Calculated properties

Q: What does HSE06 give for TlBiTe2 in R-3m?
A: The theoretical E_g (direct) is 0.68 eV and the theoretical band-gap energy (incl. SOC) is 0.00 eV.